First-principles data

monoclinic strontium silver sulfide (SrAg2S2) (C2/c)
functional: DFT-HSE06
remark: doubtful
hole effective mass (harmonic mean over directions): 0.729 m_0

monoclinic barium aluminum zirconium oxide (BaAl2ZrO6) (P21/c), +2.4% biaxial strain parallel to (001)
functional: DFT-r2SCAN
remark: doubtful
hole effective mass (harmonic mean over directions): 1.771 m_0

Au2HgGeS4 (Pmn21)
functional: WC
remark: doubtful
hole effective mass (harmonic mean over directions): 0.800 m_0

Zn2CrAl3O8 (R-3m)
functional: revTPSS
remark: doubtful
hole effective mass (harmonic mean over directions): 4.819 m_0

trigonal O6 Se2 Zr1 (P-3m1), -1.5% biaxial strain parallel to (0001)
functional: r2SCAN+D3(BJ)
hole effective mass (harmonic mean over directions): 2.082 m_0
E_strain: 4.321 meV per atom
mean in-plane stress σ∥ (positive = tensile): -2.817 GPa

cubic lithium lead bromide (LiPbBr3) (Pm-3m)
functional: DFT-r2SCAN
hole effective mass (harmonic mean over directions): 0.165 m_0

wurtzite ZnTe (P63mc), -3% biaxial strain in the (11-20) plane
functional: AM05
hole effective mass (harmonic mean over directions): 0.253 m_0
experiment: unstrained ZnTe (phase not stated): hole mass = 0.6 m_e (300 K, zincblende and wurtzite not distinguished)

rhombohedral Ge3 H3 S6 Sc1 (R3m)
functional: DFT-PBEsol
hole effective mass (harmonic mean over directions): 1.312 m_0

tetragonal Ge1 In1 Li1 Se4 (I-4)
functional: DFT-r2SCAN
hole effective mass (harmonic mean over directions): 0.461 m_0

C12H14N4O6Hg (P-1), on the lattice of C12H14N4O6Zn
functional: PBEsol+D3
remark: doubtful
hole effective mass (harmonic mean over directions): 3.151 m_0

trirutile lithium hexafluorotitanate, +1.6% biaxial strain parallel to (100)
functional: DFT-r2SCAN
hole effective mass (harmonic mean over directions): 3.723 m_0
E_strain: 1.219 meV per atom
mean in-plane stress σ∥ (positive = tensile): 1.593 GPa

triclinic Ag2 Al1 Ga1 Se6 Zn2 (P1), under uniaxial strain of -3% in the [010] direction
functional: r2SCAN+D3(BJ)
hole effective mass (harmonic mean over directions): 0.843 m_0
E_strain: 4.100 meV per atom
σ_uniaxial (tensile > 0): -1.780 GPa

CBr3F (Pnma), at 1.5 GPa
functional: r2SCAN+D3(BJ)
remark: doubtful
hole effective mass (harmonic mean over directions): 2.768 m_0

orthorhombic As1 B8 P6 Sb1 (Amm2), under uniaxial strain of -1.2% in the [001] direction
functional: DFT-PBEsol
hole effective mass (harmonic mean over directions): 0.294 m_0
E_strain: 1.594 meV per atom
σ_uniaxial (tensile > 0): -3.320 GPa

hexagonal lutetium silver oxide (LuAgO2) (P63/mmc)
functional: PBEsol+D3(BJ)
remark: doubtful
hole effective mass (harmonic mean over directions): 1.381 m_0

rhombohedral Ag1 B1 C4 N3 P1 (R3m), uniaxial strain ∥ [11-20]: +2.4%, transverse dimensions constant
functional: DFT-HSE06
remark: doubtful
hole effective mass (harmonic mean over directions): 2.796 m_0

triclinic C3 Se8 (P-1)
functional: r2SCAN+rVV10
hole effective mass (harmonic mean over directions): 1.012 m_0

Ba3GeS4 (P4/mmm), on the lattice of Ba3SnS4
functional: mBJ
hole effective mass (harmonic mean over directions): 0.463 m_0

monoclinic Bi1 S3 Sc1 Se2 Sn2 (Cm), +1.2% biaxial strain parallel to (001)
functional: OFR2
hole effective mass (harmonic mean over directions): 0.387 m_0

tetragonal lithium zinc aluminum oxide (LiZn2AlO4) (I-42m)
functional: DFT-PBEsol
hole effective mass (harmonic mean over directions): 0.963 m_0
polycrystalline shear modulus in the Voigt-Reuss-Hill approximation: 47.12 GPa
Young's modulus E in the Hill approximation: 125.2 GPa
elastic stiffness constant C11: 152.4 GPa
elastic stiffness constant C12: 97.93 GPa

tetragonal lead hafnium sulfide (Pb3Hf2S7) (I4/mmm)
functional: DFT-r2SCAN
hole effective mass (harmonic mean over directions): 0.897 m_0

monoclinic C5H8NO3PS (P21/c), under 3 GPa
functional: HSE06+D3(BJ)
remark: doubtful
hole effective mass (harmonic mean over directions): 3.702 m_0

Cs3SF (Pm-3m)
functional: WC
hole effective mass (harmonic mean over directions): 0.797 m_0
polycrystalline shear modulus in the Voigt-Reuss-Hill approximation: 9.71 GPa
Young's modulus E in the Hill approximation: 25.16 GPa
elastic stiffness constant C11: 45.57 GPa
elastic stiffness constant C12: 7.97 GPa

monoclinic tin platinum oxide (SnPt2O6) (C2/m), [001]–[010] shear strain: +4.5%
functional: r2SCAN+D3(BJ)
hole effective mass (harmonic mean over directions): 2.221 m_0
E_strain: 4.975 meV per atom
τ: 2.896 GPa